- Rb₂HfZr₃O₉ in R3m: r2SCAN meta-GGA net magnetic moment μ 0.00 Bohr magnetons per atom
- NaC₁₀ in Cmmm: r2SCAN+rVV10 formation enthalpy 0.02 eV per atom
- Li2MgGeO4 in Pmn21: DFT (PBE) net magnetic moment μ 0.00 Bohr magnetons per atom
- NaPdSn2F11 in C2/m: r2SCAN meta-GGA calculated energy gap 2.18 eV